{"compound": "Pd3RuSi4", "space_group": "Pm, no. 6", "method": "vdW-DF-cx", "calculated band gap [eV]": 0.0}
{"compound": "CoIn2NiSb2", "system": "(11-20)-oriented film, about 9 Å thick ({110} on the underlying cubic axes)", "method": "HISS", "calculated band gap [eV]": 0.0}
{"compound": "La3Ni4Si2", "space_group": "C2/m", "system": "(010) surface, 6.0 Å film", "method": "HSE12", "calculated band gap [eV]": 0.0}
{"compound": "HfTiB4", "space_group": "I-4m2", "system": "(100) surface, 6.4 Å film", "method": "GGA-PBEsol", "calculated band gap [eV]": 0.0}